HSE06 ΔSCF on r2SCAN+rVV10 geometries run on α-cristobalite SiO2(101) with 4.9 single silanols per nm², surface O atom (bonded to H and Si, and to Al of the adsorbate; level with the adsorbate-free surface's top heavy atom) beside the adsorbed product of the step O-AlMe(OiPr)* + H2O → O-Al(OH)(OiPr)* + CH4 (earlier: AlMe2(OiPr) monomer binds at O-H and loses Me as CH4), coverage 0.61 per nm² (remark: its lab check passed, but had no case like this; the product may have lower forms) finished: core-level O 1s binding energy (from the vacuum level of the adsorbate-free surface, calibrated to one measured line) = 540.15 eV, core-level O 1s binding-energy shift (relative to the substrate's own line) = 2.20 eV